First-principles data

[DFT (LDA)] ZrHfN2 (P4/mmm), (110) surface plane, t_film = 11.3 Å: vacuum work function = 2.46 eV